Calculated properties

## Sc$_2$Zr$_2$Ag [I4/mmm]
PBEsol results
cell volume per atom: 21.2 Å³/atom

## Co$_5$AlIn$_2$ [I4/mmm]
r²SCAN results
remark: doubtful: the cell and its end members may not have kept one structure
mixing enthalpy with respect to Im$\bar{3}$m Co$_5$Al$_3$ and Im$\bar{3}$m Co$_5$In$_3$: 53.80 meV atom⁻¹

## VHfCN [I4$_1$md]
SevenNet-l3i5 (machine-learned potential) results
cell volume per atom: 10.7 Å³/atom

## NaLiSe [F-43m]
PET-OMat-S (machine-learned potential) results
longitudinal sound velocity v$_l$ (polycrystalline): 3.928 km s⁻¹
polycrystalline transverse sound velocity: 1.954 km s⁻¹
elastic Debye temperature θ$_D$: 230.3 K